Calculations on osmium diantimonide (OsSb2) (space group Pnnm) (-2% axial strain in the [100] direction) with PBEsol (remark: without LO-TO splitting) yield a top zone-centre optical mode of 237 cm⁻¹.
Calculations on an isolated sheet of gallium(II) sulfide (GaS) (+4.8% in-plane biaxial strain) with PBE yield an ionization potential of 6.08 eV.
With PBEsol, we obtain for tantalum ruthenium carbide (TaRu3C4) (space group Cmmm) (remark: doubtful: it includes the strain energy of another functional's geometry) a heat of formation of 0.50 eV per atom.
With PBEsol, we obtain for ZnMnSeTe (space group R-3m) (no spin) a density of states within about 0.4 eV of the Fermi energy of 1.320 states/eV per atom and an energy relative to the FM-initialized state of 1271 meV per Mn atom.
With PBE, we obtain for indium monosulfide (InS) (space group P63mc) (remark: doubtful: it includes the strain energy of another functional's geometry) a relative energy vs. the Pnnm polymorph of 210.9 meV atom⁻¹.
Calculations on CoNiSi (space group P63/mmc) (on the lattice of PdNiSi) with LDA yield a total DOS at the Fermi energy of 0.913 states/eV per atom and a largest local spin magnetic moment μ_spin of 0.000 μ_B.
With PBEsol, we obtain for PbSi3C2Ge2 (space group P3m1) a volume per atom of 17.6 Å³/atom.
With PBEsol, we obtain for cubic strontium nickel molybdate (+2% isotropic strain within the (001) plane) a magnetization M of 0.20 μB/atom.